DFT results

At the LAK on r2SCAN geometries level, the 24 In atoms in indium gallium oxide (amorphous, 1 In per 2 Ga) (quenched sample no. 8, free of defects) (remark: such values missed their lab check, which had only other elements; a learned potential made the glass) shows an overall mean magnitude of the ¹¹⁵In NMR quadrupolar coupling C_Q of 207 MHz, a mean absolute value of C_Q (e²qQ/h) for ¹¹⁵In in the 14 InO5 polyhedra of 180 MHz and a mean absolute value of C_Q (e²qQ/h) for ¹¹⁵In in the 9 InO6 polyhedra of 241 MHz.
At the r2SCAN on PBEsol geometries level, Cl randomly substituted for Si in NiSi₂ in Fm3̄m (12.1 defects per 100 lattice sites, i.e. 18% of the Si sublattice) (remark: the lattice partly rebuilt itself on relaxing; a cell changed shape, which a film might not allow) shows a DOS at E_F of 0.28 states/(eV atom).